Computed values

Calculations on the dissociation of an isolated AlH(PH3) molecule into Al(PH3) and H⁻ upon capture of a free electron with r²SCAN-D4//ωB97X-D3(BJ) (remark: not checked against measurements) yield a thermochemical threshold energy at 0 K of 2.13 eV.
With ωB97M(2)//PBE0-D3(BJ), we obtain for the gas-phase reaction Ru(CO)4(PMe3) → Ru(CO)4 + PMe3 (remark: this method missed its lab check) a bond dissociation enthalpy at 298 K of 200.0 kJ/mol.
With rev-vdW-DF2, we obtain for TiBr4 on Cl-covered, Si-terminated TiSi2(111) (C54 phase, Cl coverage 10.3 nm⁻²) (slab area 1.36 × 10⁻¹⁴ cm² per cell) (remark: the surface itself rearranges; the layer rearranges into a lower form than its reference; it may split as it lands; the layer has a lower arrangement that the search missed; may include a further rebuilding of the surface) a net Bader charge on the adsorbate of 0.02 e, a work function change on adsorption of -0.01 eV and a highest harmonic wavenumber of the adsorbate of 383 cm-1.
Measurements on Mo5SiB2 (I4/mcm) find a = 6.013, c = 11.03 Å (D81). Calculations on Mo5SiB2 (I4/mcm) with r2SCAN yield a lattice constant a of 6.022 Å and a lattice constant c of 11.092 Å.